Calculated properties

1. In₂AlMg in F222: PET-OMat-S (machine-learned potential) maximum zone-centre vibrational frequency of the computational cell 194.4 1/cm
2. KCaI2Br in P1: HSE06 maximum zone-centre vibrational frequency of the computational cell 196.3 1/cm, ΔH_mix relative to KCaBr₃ (R-3) and KCaI₃ (R-3) 6.480 meV/atom
3. RuWV₄ in P4/mmm: PET-OMat-S (machine-learned potential) maximum zone-centre vibrational frequency of the computational cell 326.4 1/cm
4. In₂ZnZr in P4/mmm: PET-OMat-S (machine-learned potential) maximum zone-centre vibrational frequency of the computational cell 212.0 1/cm
5. Pb₆SeSTe₄ in C2/m: r2SCAN maximum zone-centre vibrational frequency of the computational cell 164.4 1/cm, ΔH_mix relative to Pb₃SeTe₂ (P-3m1) and Pb₃STe₂ (P-3m1) 0.940 meV/atom
6. RbFeS2 in C2/c, on the lattice of RbFeSe2: r2SCAN maximum zone-centre vibrational frequency of the computational cell 372.5 1/cm, largest local spin magnetic moment μ_spin 3.471 Bohr magnetons
7. GaN₄ in P-1: r2SCAN (remark: doubtful: a reported test of magnetic order or of stability may not show what is said of it) maximum zone-centre vibrational frequency of the computational cell 1847 1/cm
8. PtNiCr₂N in P4/mmm: BEEF-vdW (remark: doubtful) maximum zone-centre vibrational frequency of the computational cell 639.3 1/cm
9. CuCo₂Ta in Immm: PET-OMat-S (machine-learned potential) maximum zone-centre vibrational frequency of the computational cell 259.4 1/cm
10. Pt₃SnS₄Se₂Te₂ in P1: r2SCAN+D3(BJ) maximum zone-centre vibrational frequency of the computational cell 303.4 1/cm, ΔH_mix relative to Pt₂S₂SeTe (Cm) and Sn₂S₂SeTe (Cm) -24.29 meV/atom
11. Cd₂Na₂RbCsO₄ in Cm: r2SCAN maximum zone-centre vibrational frequency of the computational cell 483.2 1/cm, ΔH_mix relative to CsNaCdO₂ (C2/m) and RbNaCdO₂ (C2/m) 2.419 meV/atom
12. germylrubidium (RbGeH₃) in P2₁/m: HSE06 maximum zone-centre vibrational frequency of the computational cell 1792 1/cm
13. Ta₄AsP₃ in Cm: r2SCAN maximum zone-centre vibrational frequency of the computational cell 405.4 1/cm
14. HfOI₂ in Cm: r2SCAN+D3(BJ) maximum zone-centre vibrational frequency of the computational cell 465.6 1/cm
15. SnTiBa₂O₆ in Fm-3m: LDA maximum zone-centre vibrational frequency of the computational cell 776.7 1/cm
16. PdPt₂Co in P-1: MACE-MPA-0 (machine-learned potential) maximum zone-centre vibrational frequency of the computational cell 217.2 1/cm
17. tetragonal WO3 in P4/ncc, +1% biaxial strain in the (001) plane: HSE06 (remark: doubtful) maximum zone-centre vibrational frequency of the computational cell 1105 1/cm, strain-induced change in total energy 1.508 meV/atom, ⟨σ∥⟩ (tension positive) 2.444 GPa
18. Cu₄Pd₃Zn in Im-3m: PET-OMat-S (machine-learned potential) maximum zone-centre vibrational frequency of the computational cell 238.2 1/cm
19. NiFe₃PdCr in R3m: PBEsol (remark: doubtful: the cells may be in different spin or electronic states, so their differences needn't come from the stated change) maximum zone-centre vibrational frequency of the computational cell 395.9 1/cm, ΔH_mix relative to CrPdNi₄ (F-43m) and CrPdFe₄ (F-43m) 7.949 meV/atom
20. TaCuO₃ in C2/m: MACE-MPA-0 (machine-learned potential) maximum zone-centre vibrational frequency of the computational cell 885.1 1/cm
21. vanadia (V₂O₅) in P-1, pressure: 3 GPa: SevenNet-0 (machine-learned potential) maximum zone-centre vibrational frequency of the computational cell 990.1 1/cm
22. Ni₃Nb in Fmmm: MACE-MPA-0 (machine-learned potential) maximum zone-centre vibrational frequency of the computational cell 245.3 1/cm
23. OsSr₂H₆ in Fm-3m: LDA maximum zone-centre vibrational frequency of the computational cell 1902 1/cm
24. CsFrAt₂ in P4/mmm: r2SCAN+D3(BJ)-ATM maximum zone-centre vibrational frequency of the computational cell 56.98 1/cm, ΔH_mix relative to FrAt (Pm-3m) and CsAt (Pm-3m) 0.827 meV/atom